Computed values

When the gas-phase dissociative electron attachment e⁻ + AlHMe2 → AlHMe⁻ + CH3 is calculated with CCSD(T)//ωB97X-D3(BJ) (remark: not checked against measurements), the thermochemical threshold energy at 0 K is 2.53 eV.
When the gas-phase ion-pair formation e⁻ + Nb(vinyl)Cl4 → Nb(vinyl)Cl3⁺ (rearranged) + Cl⁻ + e⁻ is calculated with ωB97M-V//ωB97X-D3(BJ) (remark: not checked against measurements), the thermochemical threshold energy at 0 K is 6.80 eV.
When the gas-phase dissociative ionization e⁻ + Ti(vinyl)Cl3 → Ti(vinyl)Cl2⁺ + Cl + 2 e⁻ is calculated with ωB97M-V//ωB97X-D3(BJ) (remark: not checked against measurements), the thermochemical threshold energy at 0 K is 11.82 eV.
We ran CCSD(T)//ωB97X-D3(BJ) on the gas-phase dissociative electron attachment e⁻ + cyclohexanone → C6H9O (SMILES O=C1[CH]CCCC1) + H⁻ (remark: not checked against measurements) and found that its thermochemical threshold energy at 0 K is 3.18 eV.
When dissociative electron attachment to gas-phase GaH2Br yielding GaH2⁻ + Br is calculated with B2GP-PLYP-D3(BJ)//ωB97X-D3(BJ) (remark: not checked against measurements), the thermochemical threshold energy at 0 K is 2.90 eV.
We ran B2GP-PLYP-D3(BJ)//ωB97X-D3(BJ) on the gas-phase dissociative electron attachment e⁻ + MoCp(allyl)(CO)2 → MoCp(CO)2 + allyl⁻ (remark: not checked against measurements) and found that its thermochemical threshold energy at 0 K is 3.23 eV.
We ran r2SCAN-D4//ωB97X-D3(BJ) on the gas-phase dissociative electron attachment e⁻ + Ni(CNMe) → Ni⁻ + CNMe (CNMe: methyl isocyanide) (remark: not checked against measurements; the double hybrid and the other functionals disagree) and found that its thermochemical threshold energy at 0 K is 0.95 eV.
When the gas-phase dissociative electron attachment e⁻ + SnClI3 → SnI3⁻ + Cl is calculated with CCSD(T)//ωB97X-D3(BJ) (remark: not checked against measurements), the thermochemical threshold energy at 0 K is -0.51 eV.
When the gas-phase ion-pair dissociation e⁻ + ScO(OH) → Sc(OH)⁺ + O⁻ + e⁻ is calculated with ωB97M-V//ωB97X-D3(BJ) (remark: not checked against measurements; unsure, as CCSD(T) disagrees), the thermochemical threshold energy at 0 K is 11.23 eV.
When the gas-phase dissociative ionization e⁻ + SnMe(NMe2)3 → SnMe(NMe2)2 + NMe2⁺ + 2 e⁻ is calculated with B2GP-PLYP-D3(BJ)//ωB97X-D3(BJ) (remark: not checked against measurements; a ground state's spin is unsure; the ion is taken intact, though it has a lower isomer), the thermochemical threshold energy at 0 K is 11.36 eV.
When the gas-phase dissociative electron attachment e⁻ + SiCl2(OH) → SiCl2 + OH⁻ is calculated with PBE0-D3(BJ)//ωB97X-D3(BJ) (remark: not checked against measurements), the thermochemical threshold energy at 0 K is 2.01 eV.
When the gas-phase dissociative ionization e⁻ + AlMe(SH) → AlMe⁺ + SH + 2 e⁻ is calculated with CCSD(T)//ωB97X-D3(BJ) (remark: not checked against measurements), the thermochemical threshold energy at 0 K is 10.36 eV.